Calculated properties

When SrIn2(P2O7)2 (C2/c) is calculated with HSE06, the calculated band gap is 5.85 eV. When Ti5VIr2 (P-4m2) is calculated with r2SCAN, the calculated band gap is 0.00 eV. When CuSeF (P2/m) is calculated with HSE06, the calculated band gap is 0.00 eV. We ran HSE06 on Rb2LaPaSe4 (P2/m) and found that its calculated band gap is 0.00 eV.